{"compound": "IrNi5", "space_group": "Cm", "method": "PBEsol", "lowest zone-center optical phonon frequency (negative if imaginary) [cm^-1]": 115.0}
{"compound": "orthorhombic Ag2CdSnS2Se2", "space_group": "Fmm2, #42", "system": "Br replacing S, sublattice concentration 1/8", "method": "TPSS", "remark": "doubtful: it includes the strain energy of another functional's geometry", "substitutional energy [eV]": 0.21}